Task: estimate the hybrid DFT (HSE06) result for Zr5NbPt2 (P-4m2) (remark: doubtful: it includes the strain energy of another functional's geometry).
Answer: energy of mixing from Nb3Pt and Zr3Pt in the Pm-3n structure 1.436 meV/atom

Q: What does hybrid DFT (HSE06) give for Nb3Pt2Zr3 (R32) (remark: doubtful: it includes the strain energy of another functional's geometry)?
A: The energy of mixing from Nb3Pt and Zr3Pt in the Pm-3n structure is -4.570 meV/atom.